Calculated properties

Crystal  System  Method  Remark  Thermochemical reaction threshold ΔE(0 K) [eV]
gas-phase electron-impact dissociative ionization WOCl + e⁻ → O⁺ + WCl + 2e⁻  -  ωB97M-V//ωB97X-D3(BJ)  not checked against measurements  21.24
gas-phase dissociative electron attachment e⁻ + InMe2(OPh) → InMe2⁻ + OPh  -  B2GP-PLYP-D3(BJ)//ωB97X-D3(BJ)  not checked against measurements; spin-contaminated  1.87
the gas-phase dissociative ionization e⁻ + SnMe3(NHtBu) → SnMe2(NHtBu)⁺ + CH3 + 2 e⁻  -  B2GP-PLYP-D3(BJ)//ωB97X-D3(BJ)  not checked against measurements  8.68
the gas-phase dissociative electron attachment e⁻ + SiCpF → SiF + Cp⁻  -  CCSD(T)//ωB97X-D3(BJ)  not checked against measurements  1.45
the gas-phase ion-pair formation e⁻ + MoHCl3 → MoHCl2⁺ + Cl⁻ + e⁻  -  B2GP-PLYP-D3(BJ)//ωB97X-D3(BJ)  not checked against measurements  9.12
the gas-phase dissociative ionization e⁻ + TeO2Cl2 → TeO2Cl + Cl⁺ + 2 e⁻  -  CCSD(T)//ωB97X-D3(BJ)  not checked against measurements  15.32
gas-phase electron–InCl(NH2) collision process yielding the In(NH2)⁺ fragment ion, a neutral Cl atom and 2 free electrons  -  PBE0-D3(BJ)//ωB97X-D3(BJ)  not checked against measurements  10.16
the gas-phase dissociative electron attachment e⁻ + Rh(MeCp)(CO)2 → Rh(CO)2⁻ + MeCp  -  B2GP-PLYP-D3(BJ)//ωB97X-D3(BJ)  not checked against measurements  1.56
the gas-phase dissociative ionization e⁻ + CF3I → CF3⁺ + I + 2 e⁻  -  r2SCAN-D4//ωB97X-D3(BJ)  -  11.30
Br⁻ + WBr2⁺ ion-pair channel of gas-phase WBr3 under electron impact  -  ωB97M-V//ωB97X-D3(BJ)  not checked against measurements  8.43
gas-phase dissociative ionization e⁻ + 4-ClC6H4NH2 → C6H5ClN (SMILES [NH]c1ccc(Cl)cc1) + H⁺ + 2 e⁻  parent molecule: 4-chloroaniline  r2SCAN-D4//ωB97X-D3(BJ)  -  17.28
gas-phase dissociative ionization e⁻ + Se(tBu)Cl → SeCl⁺ + tBu + 2 e⁻  -  ωB97M-V//ωB97X-D3(BJ)  not checked against measurements  11.84
gas-phase dissociative ionization e⁻ + SnEt3Cl → SnEt2Cl⁺ + C2H5 + 2 e⁻  -  ωB97M-V//ωB97X-D3(BJ)  not checked against measurements  9.50
gas-phase dissociative ionization e⁻ + GeMeF → GeF⁺ + CH3 + 2 e⁻  -  ωB97M-V//ωB97X-D3(BJ)  not checked against measurements  10.21
CdF⁻ formation by electron attachment to gas-phase CdF2 with loss of a neutral fluorine atom  -  B2GP-PLYP-D3(BJ)//ωB97X-D3(BJ)  not checked against measurements  2.21
neutral loss of CF3 on electron ionization of gaseous Mo(CF3)F5 (products: MoF5⁺ + CF3 + 2 e⁻)  -  B2GP-PLYP-D3(BJ)//ωB97X-D3(BJ)  not checked against measurements  10.88